| compound | space group | system | method | remark | formation energy E_f [eV] |
|---|---|---|---|---|---|
| trigonal BaCaZn2Sn2 | P-3m1 | neutral Sn on the Zn site (Sn_Zn), 24-atom supercell, referenced to the pure elements | PET-OMAD-S (machine-learned potential) | - | 0.3 |
| trigonal Ni2AgAl3 | P3m1 | neutral Ni on the Ag site (Ni_Ag), 24-atom supercell, referenced to the pure elements | SevenNet-l3i5 (machine-learned potential) | - | 0.0 |
| tetragonal Pb2HfRuO6 | I4/m | neutral Pb monovacancy (V_Pb), 30-atom supercell, referenced to the pure elements | SevenNet-0 (machine-learned potential) | - | 1.0 |
| trigonal Ba3AlSn2O9 | P-3m1 | neutral O monovacancy (V_O) (next to 2 Sn), 30-atom supercell, referenced to the pure elements | r²SCAN+rVV10 | - | 1.3 |
| Ba2GeBi5 | I4mm | neutral Bi vacancy (12-fold site), 32-atom cell, from the pure elements | GAM | doubtful: it includes the strain energy of another functional's geometry | 0.3 |
| cubic Lu4Ru7Ge6 | Im-3m | neutral Lu monovacancy (V_Lu), 34-atom supercell, referenced to the pure elements | r²SCAN+SOC | doubtful: it includes the strain energy of another functional's geometry | 4.7 |
| trigonal MgCdZn4S6 | P3m1 | neutral S monovacancy (V_S) (site 1 of 6), 36-atom supercell, referenced to the pure elements | PET-MAD-S 1.6+D3(BJ) (machine-learned potential) | - | 4.4 |
| orthorhombic RhPtAl2 | Cmmm | neutral Pt monovacancy (V_Pt), 32-atom supercell, referenced to the pure elements | PET-MAD-S 1.6 (machine-learned potential) | - | 1.5 |
| triclinic Na3LiWO5 | P-1 | neutral O monovacancy (V_O) (site 4 of 5), 40-atom supercell, referenced to the pure elements | HSE06 | - | 5.5 |
| Ga3Al3NAs5 | Pm | neutral Al-on-As antisite (site 1 of 5), 24-atom cell, from the pure elements | PET-OMAD-S (machine-learned potential) | - | 2.9 |
| tetragonal CuZn2Al | I4/mmm | neutral Cu monovacancy (V_Cu), 36-atom supercell, referenced to the pure elements | MACE-MPA-0 (machine-learned potential) | - | 0.4 |
| tetragonal K3ZnF6 | I4/m | neutral Li in an interstitial position (Li_i), 30-atom supercell, referenced to the pure elements | vdW-DF3-opt1 | doubtful: it includes the strain energy of another functional's geometry | -4.9 |